Simulation summary

At the r2SCAN meta-GGA level, SrMnGe3 in P63/mmc shows an average Bader volume of Sr of 17.5 Å^3, an average Bader volume of Mn of 12.9 Å^3 and an average Bader volume of Ge of 22.9 Å^3.

At the r²SCAN+rVV10 level, CaCdInCl5 in C2/c shows an average Bader volume of Ca of 13.1 Å^3, an average Bader volume of Cd of 19.9 Å^3, an average Bader volume of In of 32.0 Å^3 and an average Bader volume of Cl of 34.0 Å^3.

According to r²SCAN+rVV10, Se4Sn3 in R-3m, no. 166 has an average Bader volume of Sn of 21.2 Å^3 and an average Bader volume of Se of 30.4 Å^3.

According to r2SCAN meta-GGA, MnPtRh2 in P4/mmm, no. 123 has an average Bader volume of Mn of 9.7 Å^3, an average Bader volume of Rh of 14.8 Å^3 and an average Bader volume of Pt of 17.2 Å^3.

According to r2SCAN meta-GGA, CaIrP2Ru in I-4m2, no. 119 has an average Bader volume of Ca of 12.3 Å^3, an average Bader volume of Ru of 16.4 Å^3, an average Bader volume of Ir of 19.0 Å^3 and an average Bader volume of P of 15.9 Å^3.

At the r2SCAN meta-GGA level, In8La2Rh in P4/mmm, no. 123 shows an average Bader volume of La of 23.3 Å^3, an average Bader volume of Rh of 22.1 Å^3 and an average Bader volume of In of 26.1 Å^3.

At the r²SCAN+rVV10 level, FeK3Se3 in P2_1/c, no. 14 shows an average Bader volume of K of 22.6 Å^3, an average Bader volume of Fe of 13.1 Å^3 and an average Bader volume of Se of 42.7 Å^3.

At the r2SCAN meta-GGA level, AlIr2TaY in I-4m2, no. 119 shows an average Bader volume of Y of 15.3 Å^3, an average Bader volume of Ta of 15.2 Å^3, an average Bader volume of Ir of 29.2 Å^3 and an average Bader volume of Al of 6.4 Å^3.

At the r²SCAN+rVV10 level, C20H20N10NiO2S4 in P-1, no. 2 shows an average Bader volume of Ni of 13.2 Å^3, an average Bader volume of C of 8.6 Å^3, an average Bader volume of O of 17.1 Å^3, an average Bader volume of N of 15.1 Å^3, an average Bader volume of H of 4.4 Å^3 and an average Bader volume of S of 26.9 Å^3.

At the r2SCAN meta-GGA level, CoSiTi in P-62m, no. 189 shows an average Bader volume of Ti of 9.5 Å^3, an average Bader volume of Co of 14.4 Å^3 and an average Bader volume of Si of 14.6 Å^3.

At the r2SCAN meta-GGA level, K2NbO12Os3 in C2, no. 5 shows an average Bader volume of K of 23.2 Å^3, an average Bader volume of Os of 10.2 Å^3, an average Bader volume of Nb of 9.2 Å^3 and an average Bader volume of O of 14.6 Å^3.

At the r²SCAN+U+rVV10 level, KCrBrCl2 in P4/mmm shows an average Bader volume of K of 22.3 Å^3, an average Bader volume of Cr of 11.1 Å^3, an average Bader volume of Br of 34.6 Å^3 and an average Bader volume of Cl of 29.3 Å^3.